{"compound": "Ni3PZn2", "space_group": "R-3m", "method": "DFT (r2SCAN)", "reflectance (450 nm) [%]": 46, "reflectance (550 nm) [%]": 54, "reflectance (633 nm) [%]": 60, "reflectance (650 nm) [%]": 60}
{"compound": "C12H26N8O10Pt", "space_group": "P-1", "method": "r²SCAN+rVV10", "energy above hull [meV/atom]": 275, "cohesive energy [eV/atom]": 4.36, "density [g/cm³]": 2.10, "formation energy with spin-orbit coupling [eV/atom]": -0.387}
{"compound": "N4Ta2Zn", "space_group": "Fd-3m", "method": "GW (G0W0@r²SCAN)", "calculated least direct gap [eV]": 1.08, "quasiparticle weight at valence top": 0.75, "quasiparticle weight at conduction bottom": 0.78, "calculated band gap with spin-orbit coupling [eV]": 1.07, "calculated least direct gap with spin-orbit coupling [eV]": 1.07}
{"compound": "BiCo4O8", "space_group": "C2/m", "method": "r²SCAN+U", "gap slope with pressure [meV/GPa]": -38.2, "calculated gap slope with log volume [eV]": 4.85, "calculated least direct gap slope with log volume [eV]": 4.55, "log moment slope with log volume": 3.86, "hydrostatic bulk modulus [GPa]": 127}